Simulation summary

Task: estimate the r2SCAN result for LaGaAsBi (C222₁).
Answer: density ρ 7.650 g/cm³, nearest-neighbor distance averaged over all atoms 2.877 Å, unit cell dimension a 4.310 Å, unit cell dimension b 22.91 Å, c lattice constant 4.331 Å and average As-site bond length (2 nearest neighbors) 2.614 Å